Relaxed structures from a DFT study of F2 adsorbed on GaN(0001), with OH on three in four of the top Ga atoms and H2O on the rest

They can include metastable forms and reference structures, such as a clean host or a free molecule. Learned potentials proposed many of the starting structures, and made any amorphous part.

A slab (F2Ga48H24N48O12), relaxed in r2SCAN+rVV10 with the first 57 atoms held:
134
Lattice="11.0056 0 0 -5.5028 9.5311 0 0 0 29" pbc="T T F"
H 1.828 0.011 5
H -0.904 1.588 5.001
H 1.827 3.166 5.001
H 7.331 3.188 5
H 4.599 4.765 5.001
H 7.33 6.343 5
H 1.828 6.365 5.001
H -0.904 7.942 5.001
H 1.827 9.52 5.001
N 7.339 0.003 6.021
N 4.586 1.588 5.954
N 10.085 1.588 6.021
N 1.836 3.18 6.021
N 7.339 3.174 6.02
N -0.917 4.766 5.954
N 4.582 4.765 6.021
N -3.667 6.357 6.02
N 1.836 6.351 6.021
N -0.921 7.942 6.021
N 4.586 7.942 5.954
N -3.667 9.528 6.02
Ga 3.708 0.068 6.604
Ga 0.917 1.588 6.64
Ga 6.341 1.589 6.604
Ga 3.708 3.109 6.604
Ga -1.795 3.245 6.604
Ga 0.839 4.766 6.604
Ga 6.42 4.765 6.64
Ga -1.795 6.286 6.604
Ga 3.708 6.422 6.604
Ga 0.917 7.942 6.64
Ga 6.342 7.943 6.604
Ga 3.708 9.463 6.603
N 3.668 0 8.56
N 9.171 0 8.56
N 0.917 1.589 8.56
N 6.42 1.589 8.56
N -1.834 3.177 8.56
N 3.668 3.177 8.56
N 0.917 4.766 8.56
N 6.42 4.766 8.56
N -1.834 6.354 8.56
N 3.668 6.354 8.56
N -4.586 7.943 8.56
N 0.917 7.943 8.56
Ga 1.834 0 9.198
Ga 7.337 0 9.198
Ga -0.917 1.589 9.198
Ga 4.586 1.589 9.198
Ga 1.834 3.177 9.198
Ga 7.337 3.177 9.198
Ga -0.917 4.766 9.198
Ga 4.586 4.766 9.198
Ga -3.668 6.354 9.198
Ga 1.834 6.354 9.198
Ga -0.917 7.943 9.198
Ga 4.586 7.943 9.198
N -0.912 1.59 11.136
N 1.838 3.169 11.143
N 7.342 3.172 11.146
N -0.917 4.77 11.144
N 4.586 4.772 11.14
N 7.334 6.344 11.137
N 1.831 6.353 11.135
N -0.92 7.933 11.141
N 4.581 7.958 11.134
N -3.668 9.524 11.128
N 7.326 0.001 11.151
N 4.596 1.601 11.158
Ga 3.669 0.001 11.759
Ga 9.166 0.011 11.794
Ga 0.92 1.573 11.779
Ga 6.431 1.595 11.824
Ga -1.824 3.179 11.797
Ga 3.671 3.191 11.79
Ga 0.916 4.762 11.784
Ga 6.422 4.758 11.791
Ga -1.846 6.345 11.806
Ga 3.669 6.373 11.775
Ga 0.914 7.934 11.785
Ga 6.414 7.934 11.78
N 9.148 0.033 13.737
N 0.94 1.554 13.714
N -1.813 3.179 13.728
N 0.93 4.745 13.723
N 6.41 4.748 13.721
N 3.669 6.39 13.703
N 0.905 7.916 13.729
N 6.406 7.93 13.705
N -1.829 9.53 13.69
N 6.429 1.595 13.812
N 3.674 3.207 13.771
N -1.858 6.346 13.767
Ga 4.572 1.579 14.327
Ga 1.823 3.157 14.314
Ga 4.593 4.816 14.323
Ga -0.926 7.931 14.304
Ga -3.663 9.484 14.348
Ga -0.898 1.6 14.372
Ga 7.367 3.207 14.428
Ga -0.905 4.755 14.419
Ga 1.846 6.33 14.365
Ga 7.297 6.354 14.402
Ga 4.578 7.977 14.386
Ga 1.824 9.501 14.378
O 4.274 1.486 16.2
O -0.483 1.565 16.173
O 1.787 2.828 16.233
O 7.659 3.641 16.177
O -0.506 4.873 16.184
O 4.565 5.234 16.215
O 2.045 6.313 16.191
O 6.982 6.276 16.212
O 4.559 8.071 16.2
O -1.044 8.158 16.219
O -3.333 9.232 16.158
O 1.619 9.254 16.233
H 0.905 2.341 16.413
H 3.745 5.751 16.44
H 5.398 5.785 16.403
H -1.963 8.628 16.365
H 2.539 2.247 16.493
H 7.326 5.407 16.505
H 1.973 8.37 16.467
H -0.323 8.74 16.537
H 4.651 8.992 16.485
F 5.22 2.527 16.594
H 1.288 5.838 16.578
H -3.987 8.638 16.558
H -1.269 4.663 16.733
H 9.776 1.695 16.783
H 7.676 2.905 16.809
H 7.702 0.639 17.05
F 8.177 1.377 17.591

A slab (F2Ga48H24N48O12), relaxed in r2SCAN+rVV10 with the first 57 atoms held:
134
Lattice="11.0056 0 0 -5.5028 9.5311 0 0 0 29" pbc="T T F"
H 1.828 0.011 5
H -0.904 1.588 5.001
H 1.827 3.166 5.001
H 7.331 3.188 5
H 4.599 4.765 5.001
H 7.33 6.343 5
H 1.828 6.365 5.001
H -0.904 7.942 5.001
H 1.827 9.52 5.001
N 7.339 0.003 6.021
N 4.586 1.588 5.954
N 10.085 1.588 6.021
N 1.836 3.18 6.021
N 7.339 3.174 6.02
N -0.917 4.766 5.954
N 4.582 4.765 6.021
N -3.667 6.357 6.02
N 1.836 6.351 6.021
N -0.921 7.942 6.021
N 4.586 7.942 5.954
N -3.667 9.528 6.02
Ga 3.708 0.068 6.604
Ga 0.917 1.588 6.64
Ga 6.341 1.589 6.604
Ga 3.708 3.109 6.604
Ga -1.795 3.245 6.604
Ga 0.839 4.766 6.604
Ga 6.42 4.765 6.64
Ga -1.795 6.286 6.604
Ga 3.708 6.422 6.604
Ga 0.917 7.942 6.64
Ga 6.342 7.943 6.604
Ga 3.708 9.463 6.603
N 3.668 0 8.56
N 9.171 0 8.56
N 0.917 1.589 8.56
N 6.42 1.589 8.56
N -1.834 3.177 8.56
N 3.668 3.177 8.56
N 0.917 4.766 8.56
N 6.42 4.766 8.56
N -1.834 6.354 8.56
N 3.668 6.354 8.56
N -4.586 7.943 8.56
N 0.917 7.943 8.56
Ga 1.834 0 9.198
Ga 7.337 0 9.198
Ga -0.917 1.589 9.198
Ga 4.586 1.589 9.198
Ga 1.834 3.177 9.198
Ga 7.337 3.177 9.198
Ga -0.917 4.766 9.198
Ga 4.586 4.766 9.198
Ga -3.668 6.354 9.198
Ga 1.834 6.354 9.198
Ga -0.917 7.943 9.198
Ga 4.586 7.943 9.198
N -0.91 1.598 11.128
N 7.332 3.163 11.139
N -0.914 4.774 11.147
N 4.59 4.769 11.142
N 7.339 6.343 11.132
N 1.827 6.35 11.149
N -0.908 7.946 11.143
N 4.583 7.954 11.132
N -3.666 9.528 11.129
N 1.825 9.525 11.147
N 4.585 1.593 11.152
N 1.834 3.181 11.152
Ga 9.168 0.019 11.771
Ga 0.92 1.579 11.78
Ga 6.415 1.578 11.817
Ga -1.836 3.181 11.776
Ga 3.672 3.181 11.79
Ga 0.91 4.766 11.812
Ga 6.431 4.754 11.785
Ga -1.835 6.365 11.79
Ga 3.667 6.366 11.765
Ga -4.582 7.936 11.764
Ga 0.919 7.937 11.821
Ga -1.836 9.53 11.792
N 9.179 0.038 13.703
N 0.933 1.571 13.708
N 9.165 3.184 13.702
N 6.434 4.738 13.722
N -1.845 6.372 13.731
N 3.682 6.382 13.703
N 6.422 7.924 13.691
N -1.843 9.528 13.727
N 6.407 1.562 13.782
N 3.674 3.204 13.756
N 0.903 4.756 13.797
N 0.926 7.919 13.773
Ga 1.831 3.152 14.326
Ga 4.609 4.795 14.295
Ga 4.598 7.979 14.269
Ga -0.9 1.618 14.364
Ga 4.563 1.578 14.392
Ga 7.349 3.15 14.391
Ga -0.957 4.767 14.358
Ga 1.865 6.343 14.418
Ga 7.33 6.349 14.37
Ga -0.924 7.95 14.398
Ga -3.672 9.51 14.374
Ga 1.859 9.51 14.407
O 4.268 1.668 16.212
O -0.609 1.834 16.156
O 1.953 2.869 16.229
O 7.63 3.171 16.205
O -1.326 4.993 16.181
O 4.686 5.089 16.197
O 2.35 6.196 16.183
O 6.989 6.356 16.188
O -0.964 8.188 16.215
O 4.663 8.249 16.183
O -3.962 9.404 16.192
O 2.252 9.398 16.202
H 2.794 2.324 16.417
H 3.831 5.594 16.415
H 5.522 5.632 16.387
H 3.826 8.747 16.423
H 5.507 8.779 16.381
H 1.141 2.398 16.54
H -1.809 4.214 16.522
H 4.314 0.777 16.594
H 9.568 2.005 16.624
H -3.355 5.811 16.635
H -3.381 8.728 16.57
H 6.924 2.767 16.722
H -0.944 7.361 16.712
H 1.577 8.919 16.697
H 1.728 5.791 16.802
F 0.128 4.881 17.485
F 1.283 4.83 18.553

A slab (F2Ga48H24N48O12), relaxed in r2SCAN+rVV10 with the first 57 atoms held:
134
Lattice="11.0056 0 0 -5.5028 9.5311 0 0 0 29" pbc="T T F"
H 1.828 0.011 5
H -0.904 1.588 5.001
H 1.827 3.166 5.001
H 7.331 3.188 5
H 4.599 4.765 5.001
H 7.33 6.343 5
H 1.828 6.365 5.001
H -0.904 7.942 5.001
H 1.827 9.52 5.001
N 7.339 0.003 6.021
N 4.586 1.588 5.954
N 10.085 1.588 6.021
N 1.836 3.18 6.021
N 7.339 3.174 6.02
N -0.917 4.766 5.954
N 4.582 4.765 6.021
N -3.667 6.357 6.02
N 1.836 6.351 6.021
N -0.921 7.942 6.021
N 4.586 7.942 5.954
N -3.667 9.528 6.02
Ga 3.708 0.068 6.604
Ga 0.917 1.588 6.64
Ga 6.341 1.589 6.604
Ga 3.708 3.109 6.604
Ga -1.795 3.245 6.604
Ga 0.839 4.766 6.604
Ga 6.42 4.765 6.64
Ga -1.795 6.286 6.604
Ga 3.708 6.422 6.604
Ga 0.917 7.942 6.64
Ga 6.342 7.943 6.604
Ga 3.708 9.463 6.603
N 3.668 0 8.56
N 9.171 0 8.56
N 0.917 1.589 8.56
N 6.42 1.589 8.56
N -1.834 3.177 8.56
N 3.668 3.177 8.56
N 0.917 4.766 8.56
N 6.42 4.766 8.56
N -1.834 6.354 8.56
N 3.668 6.354 8.56
N -4.586 7.943 8.56
N 0.917 7.943 8.56
Ga 1.834 0 9.198
Ga 7.337 0 9.198
Ga -0.917 1.589 9.198
Ga 4.586 1.589 9.198
Ga 1.834 3.177 9.198
Ga 7.337 3.177 9.198
Ga -0.917 4.766 9.198
Ga 4.586 4.766 9.198
Ga -3.668 6.354 9.198
Ga 1.834 6.354 9.198
Ga -0.917 7.943 9.198
Ga 4.586 7.943 9.198
N -0.913 1.602 11.133
N 1.836 3.171 11.145
N 7.334 3.164 11.14
N -0.914 4.776 11.141
N 4.587 4.77 11.142
N 7.34 6.342 11.135
N 1.828 6.353 11.142
N -0.913 7.943 11.144
N 4.585 7.954 11.136
N -3.67 9.527 11.134
N 1.826 9.524 11.147
N 4.588 1.591 11.151
Ga 9.168 0.02 11.771
Ga 0.916 1.579 11.785
Ga 6.419 1.579 11.815
Ga -1.834 3.193 11.786
Ga 3.672 3.179 11.784
Ga 0.914 4.761 11.794
Ga 6.428 4.754 11.784
Ga -1.835 6.359 11.803
Ga 3.664 6.367 11.766
Ga -4.58 7.931 11.771
Ga 0.914 7.936 11.816
Ga -1.837 9.528 11.79
N 3.655 0 13.724
N 9.179 0.039 13.708
N 0.921 1.571 13.725
N -1.837 3.209 13.715
N 0.922 4.746 13.745
N 6.424 4.737 13.718
N -1.847 6.364 13.746
N 3.675 6.385 13.709
N 6.423 7.917 13.706
N 6.414 1.562 13.779
N 3.675 3.198 13.751
N 0.917 7.917 13.765
Ga 1.831 3.158 14.318
Ga 4.601 4.794 14.286
Ga 4.596 7.978 14.27
Ga -0.914 1.628 14.354
Ga 4.571 1.577 14.375
Ga 7.35 3.159 14.396
Ga -0.923 4.782 14.406
Ga 1.848 6.333 14.395
Ga 7.329 6.336 14.383
Ga -0.933 7.949 14.401
Ga -3.673 9.506 14.374
Ga 1.853 9.502 14.402
O 4.286 1.672 16.206
O -0.786 1.993 16.164
O 2.023 2.843 16.232
O 7.592 3.183 16.211
O -0.803 5.134 16.202
O 4.651 5.064 16.2
O 2.219 6.109 16.184
O 6.994 6.266 16.202
O -0.998 8.206 16.214
O 4.615 8.214 16.189
O 2.233 9.355 16.197
O -3.99 9.45 16.188
H 2.921 2.326 16.367
H 3.8 5.536 16.447
H 5.486 5.609 16.397
H 3.77 8.708 16.432
H 5.435 8.742 16.432
H 9.327 2.254 16.469
H 4.307 0.778 16.584
H 1.297 2.275 16.558
H 7.567 5.596 16.603
H 1.462 5.721 16.645
H -3.385 8.826 16.613
H 6.881 2.746 16.695
H -0.845 4.324 16.724
H -0.965 7.354 16.67
H 1.54 8.896 16.686
F 10.361 0.847 17.976
F 10.426 0.079 19.241

A slab (F2Ga48H24N48O12), relaxed in r2SCAN+rVV10 with the first 57 atoms held:
134
Lattice="11.0056 0 0 -5.5028 9.5311 0 0 0 29" pbc="T T F"
H 1.828 0.011 5
H -0.904 1.588 5.001
H 1.827 3.166 5.001
H 7.331 3.188 5
H 4.599 4.765 5.001
H 7.33 6.343 5
H 1.828 6.365 5.001
H -0.904 7.942 5.001
H 1.827 9.52 5.001
N 7.339 0.003 6.021
N 4.586 1.588 5.954
N 10.085 1.588 6.021
N 1.836 3.18 6.021
N 7.339 3.174 6.02
N -0.917 4.766 5.954
N 4.582 4.765 6.021
N -3.667 6.357 6.02
N 1.836 6.351 6.021
N -0.921 7.942 6.021
N 4.586 7.942 5.954
N -3.667 9.528 6.02
Ga 3.708 0.068 6.604
Ga 0.917 1.588 6.64
Ga 6.341 1.589 6.604
Ga 3.708 3.109 6.604
Ga -1.795 3.245 6.604
Ga 0.839 4.766 6.604
Ga 6.42 4.765 6.64
Ga -1.795 6.286 6.604
Ga 3.708 6.422 6.604
Ga 0.917 7.942 6.64
Ga 6.342 7.943 6.604
Ga 3.708 9.463 6.603
N 3.668 0 8.56
N 9.171 0 8.56
N 0.917 1.589 8.56
N 6.42 1.589 8.56
N -1.834 3.177 8.56
N 3.668 3.177 8.56
N 0.917 4.766 8.56
N 6.42 4.766 8.56
N -1.834 6.354 8.56
N 3.668 6.354 8.56
N -4.586 7.943 8.56
N 0.917 7.943 8.56
Ga 1.834 0 9.198
Ga 7.337 0 9.198
Ga -0.917 1.589 9.198
Ga 4.586 1.589 9.198
Ga 1.834 3.177 9.198
Ga 7.337 3.177 9.198
Ga -0.917 4.766 9.198
Ga 4.586 4.766 9.198
Ga -3.668 6.354 9.198
Ga 1.834 6.354 9.198
Ga -0.917 7.943 9.198
Ga 4.586 7.943 9.198
N -0.919 1.609 11.14
N 4.59 1.589 11.142
N 1.837 3.171 11.136
N 7.335 3.17 11.15
N 4.58 4.772 11.136
N -3.661 6.343 11.144
N 1.83 6.354 11.139
N -0.913 7.943 11.143
N 4.586 7.95 11.138
N -3.668 9.527 11.13
N 1.835 9.517 11.139
N -0.922 4.771 11.153
Ga 3.669 0.001 11.788
Ga 9.175 0.017 11.778
Ga 0.917 1.579 11.774
Ga 6.423 1.566 11.789
Ga -1.837 3.191 11.813
Ga 3.674 3.178 11.783
Ga 0.917 4.761 11.785
Ga 6.408 4.76 11.777
Ga -1.824 6.363 11.813
Ga 3.662 6.364 11.785
Ga -4.581 7.937 11.767
Ga 0.915 7.935 11.814
N 3.663 0.008 13.718
N 9.197 0.038 13.712
N 6.43 1.542 13.738
N 0.924 1.569 13.701
N 3.676 3.182 13.731
N 0.922 4.744 13.72
N 6.39 4.743 13.717
N 3.671 6.387 13.727
N -4.574 7.922 13.708
N 9.147 3.205 13.791
N -1.828 6.372 13.777
N 0.914 7.924 13.752
Ga 1.841 3.158 14.285
Ga 7.296 3.153 14.306
Ga 7.332 6.331 14.309
Ga 4.601 7.968 14.288
Ga -0.895 1.616 14.384
Ga 4.58 1.579 14.361
Ga -0.899 4.788 14.43
Ga 4.558 4.783 14.394
Ga 1.84 6.345 14.402
Ga -0.913 7.974 14.436
Ga -3.66 9.52 14.364
Ga 1.867 9.488 14.398
O 6.999 5.83 16.102
O 4.667 1.722 16.206
O -0.536 1.774 16.188
O 1.796 2.908 16.213
O 6.92 3.062 16.224
O 4.333 4.778 16.202
O 1.756 6.204 16.214
O 4.706 8.242 16.203
O -0.954 8.439 16.198
O -3.9 9.419 16.183
O 2.288 9.354 16.183
O -0.677 4.872 16.25
H 0.952 2.359 16.401
H 6.04 2.551 16.383
H 0.263 5.138 16.383
H 3.876 8.76 16.438
H 5.551 8.754 16.413
H 4.702 0.804 16.542
H 2.542 5.724 16.526
H 2.597 2.47 16.56
H 6.827 3.977 16.564
H 4.897 5.444 16.615
H -3.172 8.923 16.586
H -1.161 2.336 16.661
H 1.65 8.812 16.666
H -0.844 7.748 16.877
F -3.294 6.677 17.031
H -1 5.813 17.436
F -0.915 6.498 18.12

A slab (F2Ga48H24N48O12), relaxed in r2SCAN+rVV10 with the first 57 atoms held:
134
Lattice="11.0056 0 0 -5.5028 9.5311 0 0 0 29" pbc="T T F"
H 1.828 0.011 5
H -0.904 1.588 5.001
H 1.827 3.166 5.001
H 7.331 3.188 5
H 4.599 4.765 5.001
H 7.33 6.343 5
H 1.828 6.365 5.001
H -0.904 7.942 5.001
H 1.827 9.52 5.001
N 7.339 0.003 6.021
N 4.586 1.588 5.954
N 10.085 1.588 6.021
N 1.836 3.18 6.021
N 7.339 3.174 6.02
N -0.917 4.766 5.954
N 4.582 4.765 6.021
N -3.667 6.357 6.02
N 1.836 6.351 6.021
N -0.921 7.942 6.021
N 4.586 7.942 5.954
N -3.667 9.528 6.02
Ga 3.708 0.068 6.604
Ga 0.917 1.588 6.64
Ga 6.341 1.589 6.604
Ga 3.708 3.109 6.604
Ga -1.795 3.245 6.604
Ga 0.839 4.766 6.604
Ga 6.42 4.765 6.64
Ga -1.795 6.286 6.604
Ga 3.708 6.422 6.604
Ga 0.917 7.942 6.64
Ga 6.342 7.943 6.604
Ga 3.708 9.463 6.603
N 3.668 0 8.56
N 9.171 0 8.56
N 0.917 1.589 8.56
N 6.42 1.589 8.56
N -1.834 3.177 8.56
N 3.668 3.177 8.56
N 0.917 4.766 8.56
N 6.42 4.766 8.56
N -1.834 6.354 8.56
N 3.668 6.354 8.56
N -4.586 7.943 8.56
N 0.917 7.943 8.56
Ga 1.834 0 9.198
Ga 7.337 0 9.198
Ga -0.917 1.589 9.198
Ga 4.586 1.589 9.198
Ga 1.834 3.177 9.198
Ga 7.337 3.177 9.198
Ga -0.917 4.766 9.198
Ga 4.586 4.766 9.198
Ga -3.668 6.354 9.198
Ga 1.834 6.354 9.198
Ga -0.917 7.943 9.198
Ga 4.586 7.943 9.198
N 7.335 0 11.135
N -0.917 1.592 11.137
N 4.57 1.597 11.136
N 1.836 3.175 11.142
N 7.329 3.166 11.139
N -0.927 4.765 11.138
N 4.59 4.766 11.137
N -3.663 6.346 11.13
N -0.908 7.939 11.146
N 4.577 7.95 11.14
N -3.667 9.528 11.127
N 1.834 6.357 11.152
Ga 3.673 0.003 11.794
Ga 9.163 0.013 11.808
Ga 0.918 1.58 11.787
Ga 6.403 1.579 11.809
Ga 3.673 3.189 11.815
Ga 9.162 3.18 11.819
Ga 0.902 4.76 11.792
Ga 6.425 4.759 11.807
Ga -1.834 6.351 11.813
Ga 3.68 6.352 11.808
Ga 6.421 7.936 11.771
Ga 0.925 7.957 11.827
N 9.176 0.03 13.742
N 6.342 1.53 13.71
N 0.935 1.567 13.708
N 9.17 3.175 13.729
N 0.892 4.748 13.726
N 6.442 4.778 13.708
N 3.702 6.35 13.745
N 6.425 7.931 13.682
N -1.835 9.529 13.711
N 3.658 3.21 13.763
N -1.837 6.354 13.754
N 0.947 7.965 13.767
Ga 1.82 3.174 14.324
Ga 1.846 6.332 14.331
Ga -0.902 1.613 14.416
Ga 7.336 6.347 14.412
Ga -0.913 7.955 14.39
Ga 4.611 7.96 14.365
Ga -3.665 9.514 14.391
Ga 4.571 1.63 14.491
Ga 4.672 4.712 14.492
Ga -0.967 4.755 14.49
Ga 7.387 0.08 14.553
Ga 7.336 3.156 14.636
F 5.67 3.28 15.661
O 7.875 1.659 15.783
F 8.161 4.344 15.889
O 4.001 1.412 16.229
O -0.419 1.896 16.169
O 1.939 2.911 16.221
O -0.406 5.114 16.218
O 1.954 6.202 16.183
O 6.912 6.598 16.186
O -0.99 8.098 16.199
O 4.517 8.192 16.196
O -3.852 9.35 16.196
O 4.353 5.334 16.326
O 2.06 8.761 16.341
H 2.724 2.258 16.392
H 3.418 5.718 16.429
H 1.775 7.809 16.429
H -3.652 8.424 16.439
H 3.87 0.484 16.484
H 1.062 2.473 16.462
H 1.173 5.67 16.471
H 5.011 6.035 16.535
H 3.072 8.677 16.467
H 5.286 8.718 16.484
H 7.378 1.612 16.608
H -0.875 7.225 16.6
H 9.789 2.002 16.697
H 7.339 5.868 16.655
H -1.039 4.722 16.826

A slab (F2Ga48H24N48O12), relaxed in r2SCAN+rVV10 with the first 57 atoms held:
134
Lattice="11.0056 0 0 -5.5028 9.5311 0 0 0 29" pbc="T T F"
H 1.828 0.011 5
H -0.904 1.588 5.001
H 1.827 3.166 5.001
H 7.331 3.188 5
H 4.599 4.765 5.001
H 7.33 6.343 5
H 1.828 6.365 5.001
H -0.904 7.942 5.001
H 1.827 9.52 5.001
N 7.339 0.003 6.021
N 4.586 1.588 5.954
N 10.085 1.588 6.021
N 1.836 3.18 6.021
N 7.339 3.174 6.02
N -0.917 4.766 5.954
N 4.582 4.765 6.021
N -3.667 6.357 6.02
N 1.836 6.351 6.021
N -0.921 7.942 6.021
N 4.586 7.942 5.954
N -3.667 9.528 6.02
Ga 3.708 0.068 6.604
Ga 0.917 1.588 6.64
Ga 6.341 1.589 6.604
Ga 3.708 3.109 6.604
Ga -1.795 3.245 6.604
Ga 0.839 4.766 6.604
Ga 6.42 4.765 6.64
Ga -1.795 6.286 6.604
Ga 3.708 6.422 6.604
Ga 0.917 7.942 6.64
Ga 6.342 7.943 6.604
Ga 3.708 9.463 6.603
N 3.668 0 8.56
N 9.171 0 8.56
N 0.917 1.589 8.56
N 6.42 1.589 8.56
N -1.834 3.177 8.56
N 3.668 3.177 8.56
N 0.917 4.766 8.56
N 6.42 4.766 8.56
N -1.834 6.354 8.56
N 3.668 6.354 8.56
N -4.586 7.943 8.56
N 0.917 7.943 8.56
Ga 1.834 0 9.198
Ga 7.337 0 9.198
Ga -0.917 1.589 9.198
Ga 4.586 1.589 9.198
Ga 1.834 3.177 9.198
Ga 7.337 3.177 9.198
Ga -0.917 4.766 9.198
Ga 4.586 4.766 9.198
Ga -3.668 6.354 9.198
Ga 1.834 6.354 9.198
Ga -0.917 7.943 9.198
Ga 4.586 7.943 9.198
N -0.912 1.589 11.139
N 4.59 1.591 11.144
N 1.83 3.166 11.145
N 7.336 3.179 11.13
N -0.923 4.768 11.13
N 4.585 4.757 11.137
N 7.328 6.348 11.135
N 1.835 6.364 11.145
N -0.906 7.939 11.134
N 4.59 7.944 11.143
N -3.663 9.53 11.129
N 1.826 9.522 11.139
Ga 9.162 0.004 11.798
Ga 0.921 1.566 11.81
Ga 6.426 1.59 11.815
Ga 3.67 3.172 11.822
Ga 9.166 3.181 11.796
Ga 0.911 4.769 11.771
Ga 6.415 4.759 11.807
Ga 3.677 6.347 11.802
Ga -1.84 6.361 11.789
Ga -4.573 7.949 11.808
Ga 0.913 7.947 11.838
Ga -1.827 9.528 11.804
N 9.16 0.012 13.715
N 6.469 1.6 13.717
N -1.838 3.188 13.715
N 0.894 4.78 13.7
N 6.411 4.754 13.732
N 3.69 6.338 13.731
N -1.853 6.355 13.703
N -4.556 7.969 13.73
N -1.828 9.507 13.698
N 0.925 1.561 13.752
N 3.63 3.187 13.755
N 0.913 7.934 13.79
Ga 1.794 3.2 14.309
Ga 10.075 1.592 14.385
Ga -0.935 4.782 14.38
Ga 1.848 6.346 14.373
Ga -3.673 6.365 14.393
Ga 4.597 7.955 14.35
Ga 7.283 0.018 14.543
Ga 1.916 0.063 14.524
Ga 7.319 3.18 14.483
Ga 4.619 4.698 14.477
Ga -0.929 7.985 14.487
Ga 4.603 1.587 14.621
F 5.523 0.229 15.715
F 5.405 3.011 15.697
O 3.173 1.363 15.912
O 8.041 0.05 16.225
O -0.586 1.814 16.174
O 1.56 3.204 16.228
O 7.915 3.365 16.234
O -0.802 5.017 16.189
O 1.977 6.229 16.202
O 6.964 6.167 16.18
O -1.567 7.739 16.188
O 4.704 8.041 16.183
O 4.296 5.242 16.314
O -4.008 8.979 16.326
H 2.243 2.475 16.419
H 0.65 2.76 16.379
H 3.366 5.688 16.41
H 6.032 8.574 16.397
H 7.352 5.325 16.473
H -1.416 6.811 16.453
H -3.347 8.278 16.535
H 3.947 8.611 16.465
H 3.468 0.757 16.603
H 9.581 1.955 16.636
H -1.442 4.421 16.61
H 1.255 5.697 16.572
H 4.986 5.897 16.555
H 7.186 3.096 16.804
H 1.833 9.468 16.871

A slab (F2Ga48H24N48O12), relaxed in r2SCAN+rVV10 with the first 57 atoms held:
134
Lattice="11.0056 0 0 -5.5028 9.5311 0 0 0 29" pbc="T T F"
H 1.828 0.011 5
H -0.904 1.588 5.001
H 1.827 3.166 5.001
H 7.331 3.188 5
H 4.599 4.765 5.001
H 7.33 6.343 5
H 1.828 6.365 5.001
H -0.904 7.942 5.001
H 1.827 9.52 5.001
N 7.339 0.003 6.021
N 4.586 1.588 5.954
N 10.085 1.588 6.021
N 1.836 3.18 6.021
N 7.339 3.174 6.02
N -0.917 4.766 5.954
N 4.582 4.765 6.021
N -3.667 6.357 6.02
N 1.836 6.351 6.021
N -0.921 7.942 6.021
N 4.586 7.942 5.954
N -3.667 9.528 6.02
Ga 3.708 0.068 6.604
Ga 0.917 1.588 6.64
Ga 6.341 1.589 6.604
Ga 3.708 3.109 6.604
Ga -1.795 3.245 6.604
Ga 0.839 4.766 6.604
Ga 6.42 4.765 6.64
Ga -1.795 6.286 6.604
Ga 3.708 6.422 6.604
Ga 0.917 7.942 6.64
Ga 6.342 7.943 6.604
Ga 3.708 9.463 6.603
N 3.668 0 8.56
N 9.171 0 8.56
N 0.917 1.589 8.56
N 6.42 1.589 8.56
N -1.834 3.177 8.56
N 3.668 3.177 8.56
N 0.917 4.766 8.56
N 6.42 4.766 8.56
N -1.834 6.354 8.56
N 3.668 6.354 8.56
N -4.586 7.943 8.56
N 0.917 7.943 8.56
Ga 1.834 0 9.198
Ga 7.337 0 9.198
Ga -0.917 1.589 9.198
Ga 4.586 1.589 9.198
Ga 1.834 3.177 9.198
Ga 7.337 3.177 9.198
Ga -0.917 4.766 9.198
Ga 4.586 4.766 9.198
Ga -3.668 6.354 9.198
Ga 1.834 6.354 9.198
Ga -0.917 7.943 9.198
Ga 4.586 7.943 9.198
N 1.844 0.003 11.13
N -0.919 1.598 11.124
N 1.835 3.179 11.14
N 4.579 4.769 11.139
N 1.826 6.35 11.134
N -0.931 7.936 11.147
N 4.602 7.942 11.137
N 1.835 9.515 11.127
N 4.609 1.602 11.16
N 7.338 3.173 11.151
N -0.932 4.771 11.153
N -3.664 6.347 11.152
Ga 3.678 0.012 11.78
Ga 9.177 0.005 11.754
Ga 0.911 1.582 11.757
Ga 6.46 1.574 11.818
Ga -1.836 3.18 11.814
Ga 3.669 3.184 11.782
Ga 0.897 4.766 11.792
Ga 6.422 4.753 11.777
Ga -1.839 6.348 11.849
Ga 3.661 6.368 11.772
Ga -4.566 7.945 11.791
Ga 0.905 7.936 11.776
N 9.192 0.004 13.673
N 3.696 0.058 13.723
N 0.927 1.583 13.68
N -1.784 3.147 13.736
N 0.889 4.752 13.729
N 6.282 5.08 13.674
N 3.601 6.438 13.718
N 0.881 7.915 13.709
N -4.548 8.003 13.732
N 6.515 1.496 13.755
N 3.651 3.193 13.77
N -1.825 6.378 13.823
Ga 4.68 1.63 14.297
Ga 1.796 3.164 14.274
Ga 1.776 6.345 14.337
Ga 4.625 7.979 14.277
Ga 1.868 0.049 14.354
Ga -0.868 1.555 14.357
Ga 4.429 4.845 14.387
Ga -0.924 7.988 14.359
Ga 1.881 9.425 14.362
Ga -0.971 4.745 14.543
Ga -3.647 6.439 14.504
Ga 7.597 2.909 14.707
O 6.141 4.007 14.725
F -2.622 4.545 15.753
O 1.76 0.305 16.177
O 4.885 1.366 16.23
O -0.832 1.589 16.181
O 1.743 2.978 16.203
O 1.96 6.331 16.192
O -1.041 8.343 16.192
O 4.514 8.25 16.197
O 2.16 9.04 16.168
O -0.165 4.71 16.277
O 4.385 5.287 16.288
O 6.764 6.562 16.25
H 3.555 8.695 16.31
H 4.774 0.369 16.392
H 1.649 2.004 16.423
F 7.395 2.158 16.364
H 0.905 3.488 16.449
H 5.202 5.858 16.443
H 1.828 8.143 16.369
H 5.815 1.609 16.479
H 1.239 5.763 16.533
H 3.541 5.787 16.481
H 5.186 8.901 16.483
H 9.285 1.656 16.559
H -3.14 9.249 16.65
H 7.267 5.89 16.726
H -0.62 7.699 16.77
H -0.892 4.536 16.884
